We ran r2SCAN on a Zn atom (bonded to 4 O; 3.42 Å from the defect) at interstitial H (charge -1; as H on metal; nearest metals Zn at 1.6 Å, Zn at 1.9 Å, In at 2.2 Å, Zn at 3.0 Å and In at 3.4 Å) in amorphous In-Zn oxide (In:Zn = 1:2) (remark: such values missed their lab check; a learned potential made the glass; usually not the lowest form at this charge) and found that its nuclear quadrupole coupling constant C_Q of ⁶⁷Zn is 17.8 MHz and its quadrupolar asymmetry is 0.83.